First-principles data

Crystal, System, Method, Remark, Result
clean Si0.5Ge0.5(100)-p(2×2) with buckled dimers, "Cl atom (bonded to Hf; one of 2 alike) of intact adsorbed HfCl4, θ = 0.82 nm⁻²", r2SCAN ΔSCF on r2SCAN+rVV10 geometries, not checked against measurements; one random arrangement of the alloy, initial-state part of the Cl 2p3/2 shift (relative to Cl bonded to Hf in gaseous HfCl4) -0.46 eV
beta-Si3N4 (0001) (clean surface), "Cl atom (bonded to Cl) of intact adsorbed Cl2, θ = 0.67 nm⁻²", r2SCAN ΔSCF on r2SCAN+rVV10 geometries, "not checked against measurements; the surface is metastable, as it has a lower form; at best metastable, as a reacted form is lower", initial-state part of the Cl 2p3/2 shift (relative to Cl bonded to Cl in gaseous Cl2) -0.71 eV